DFT results

1. Heusler Ni2MnSn (Fm-3m), (110) surface, 4.2 Å film: GGA-PBEsol work function 4.4 eV